Calculated properties

Within DFT-LDA, an atomically thin sheet of Br2 Cl2 Pd1 Pt1 (remark: doubtful: it includes the strain energy of another functional's geometry) is found to have a formation energy of -0.50 eV/atom.